{"compound": "Ru", "space_group": "P63/mmc", "system": "Al-F complex (substitutional Al and off-center substitutional F on two Ru sites), 96-site supercell, 3.19 Å apart, on lattice sites 2.65 Å apart, sharing no host neighbours, F beside 3 Ru", "method": "r2SCAN", "closest F-Ru contact [angstrom]": 2.16, "displacement of F from the ideal lattice site [angstrom]": 0.70}